Relaxed structures from a DFT study of the aqueous oxidation of the Si-Si bond of SiH(SiH3)2-SiH3 (a cluster model of silicon) by HO2⁻; 4 further explicit waters, multistep oxidation

They can include metastable forms and fragments. Learned potentials proposed many of the starting structures.

The reactants' complex (19 H, 6 O and 4 Si atoms, charge -1, singlet), relaxed in B3LYP-D4 in a continuum of water:
29
pbc="F F F"
Si 1.831 -1.185 1.792
Si 1.095 1.013 2.129
Si -1.198 1.079 2.584
Si 1.679 2.381 0.324
O -0.431 0.322 -0.315
O -1.407 1.152 -1.017
O -0.793 -2.555 -2.586
O -1.795 -1.888 -0.084
O -2.192 -0.167 -3.354
O 1.101 -0.574 -2.216
H 1.186 -1.831 0.623
H 3.304 -1.211 1.575
H 1.54 -2.015 2.994
H 1.838 1.487 3.341
H -1.907 2.066 1.732
H -1.427 1.493 4.001
H -1.835 -0.252 2.424
H 0.5 3.051 -0.29
H 2.409 1.634 -0.73
H 2.585 3.48 0.772
H -0.99 2.031 -1.011
H -0.005 -1.964 -2.525
H -1.187 -2.477 -1.685
H -1.262 -1.022 -0.112
H -1.444 -2.374 0.676
H -1.777 -1.042 -3.199
H -1.908 0.36 -2.575
H 0.538 -0.194 -1.455
H 1.952 -0.798 -1.813

The products' complex (19 H, 6 O and 4 Si atoms, charge -1, singlet), relaxed in B3LYP-D4 in a continuum of water:
29
pbc="F F F"
Si 0.701 -2.46 0.453
Si -0.31 -0.893 1.892
Si -2.354 -1.771 2.666
Si -1.922 -0.221 -2.105
O -0.715 0.548 -1.357
O -0.523 0.572 1.153
O 1.222 2.718 1.182
O 1.778 0.334 -2.153
O -0.257 3.224 -1.238
O 3.283 1.409 -0.161
H 0.925 -3.733 1.191
H 2.013 -1.983 -0.06
H -0.173 -2.756 -0.714
H 0.579 -0.687 3.07
H -3.048 -0.818 3.575
H -2.122 -3.038 3.413
H -3.267 -2.067 1.529
H -2.871 0.72 -2.779
H -1.429 -1.152 -3.165
H -2.738 -1.041 -1.16
H -0.633 0.561 0.119
H 0.601 1.962 1.293
H 2.005 2.309 0.745
H 0.814 0.374 -1.86
H 1.973 -0.608 -2.261
H 0.276 3.217 -0.416
H -0.484 2.265 -1.357
H 2.765 1.008 -0.909
H 3.915 2.007 -0.586

An intermediate (19 H, 6 O and 4 Si atoms, charge -1, singlet), relaxed in B3LYP-D4 in a continuum of water:
29
pbc="F F F"
Si -2.599 -2.579 0.807
Si -0.695 -1.719 1.878
Si 1.141 -2.638 0.748
Si -0.972 0.619 2.024
O 0.063 0.923 0.399
O 1.465 0.563 0.56
O 0.213 3.426 -0.487
O -0.723 -0.093 -1.972
O 2.038 3.09 -2.484
O 2.048 0.344 -2.125
H -2.578 -2.234 -0.643
H -3.854 -2.013 1.377
H -2.698 -4.063 0.904
H -0.703 -2.331 3.244
H 1.165 -2.252 -0.686
H 1.062 -4.13 0.784
H 2.447 -2.271 1.359
H -1.925 0.45 3.247
H 0.046 1.422 2.771
H -2.009 1.29 1.172
H 1.751 0.45 -0.383
H 0.543 3.972 0.243
H 0.13 2.503 -0.107
H -1.019 -1.009 -1.86
H -0.519 0.226 -1.052
H 1.62 3.381 -3.308
H 1.369 3.279 -1.775
H 1.114 0.089 -2.288
H 2.08 1.305 -2.346

An intermediate (19 H, 6 O and 4 Si atoms, charge -1, singlet), relaxed in B3LYP-D4 in a continuum of water:
29
pbc="F F F"
Si -2.776 0.079 -1.529
Si -1.094 1.417 -0.595
Si 0.552 2.381 -1.955
Si -1.139 1.972 1.688
O 0.391 -0.893 -1.289
O 0.016 -0.118 -0.109
O -1.205 -1.916 1.521
O 3.042 -2.412 1.232
O 2.402 0.24 1.011
O 0.717 -3.3 0.007
H -4.086 0.422 -0.897
H -2.628 -1.4 -1.413
H -2.941 0.379 -2.983
H -2.001 2.689 -0.866
H 0.82 3.776 -1.494
H 1.877 1.698 -2.019
H 0.068 2.505 -3.363
H -0.583 3.346 1.867
H -0.413 1.09 2.647
H -2.556 2.03 2.153
H -0.794 -1.199 0.969
H -0.923 -1.725 2.427
H 2.943 0.708 0.358
H 3.834 -2.592 0.704
H 1.567 -3.067 0.451
H 1.499 0.163 0.588
H 2.887 -1.436 1.141
H 0.499 -1.802 -0.904
H 0.026 -3.035 0.652
